Calculated properties

## a Ge dangling bond (backed by two Ge and one O) with As in place of the Ge near the interface of GeO2 on Ge(001), 0.8 Å into the Ge from interface 1
HISS results
remark: one site in one model; not checked against measurements
passivation reaction energy (negative if exothermic) exchanging atoms with grey As and Ge (Fermi level at mid-gap of Ge): -0.53 eV